Simulation summary

Calculations on an O atom (bonded to 2 In and 1 Ga at 1.83 to 2.11 Å) in low-density amorphous structure of InGaZnO₄ at 5.53 grams per cubic centimetre (pristine, quenched model 2) with r2SCAN meta-GGA (remark: such values missed their lab check; a learned potential made the glass) yield a NQCC C_Q for ¹⁷O of 5.46 MHz and a ηQ of 0.55.